DFT results

| Compound | Case | Functional | Remark | Result |
|---|---|---|---|---|
| dimerized Si(100) slab (2×1 reconstruction, one terminal H per dimer atom) | band of the twist of CH2 bonded to C and Si (mixed with the rock of CH3 bonded to C; the higher in wavenumber of 2 such; one mode per cell) at the reacting site after the step Si-H* + Si(nPr)(OMe)3 → Si-Si(nPr)(OMe)2* + MeOH, slab model with a cell area of 1.2 nm² | r2SCAN+rVV10 | not checked against measurements; the product may have lower forms | I_IR per cell (E ⊥ surface) 0.8 km/mol |
| amorphous SiO2 with 4.1 OH/nm² | band of the antisymmetric Si-O stretch of O bonded to two Si (mixed with the Si-O stretch of OH bonded to Si; bend of OH bonded to Si; the lower in wavenumber of 2 such; 2 modes per cell) at the reacting site after the step O-H* + O-Si(nPr)Cl2* → (O)2Si(nPr)Cl* + HCl (earlier: Si(nPr)Cl3 binds at O-H and loses Cl as HCl), slab model with a cell area of 1.5 nm² | rev-vdW-DF2 | one small patch, and a learned potential made the glass; the product may have lower forms | average bond length for the stretching mode 1.666 Å |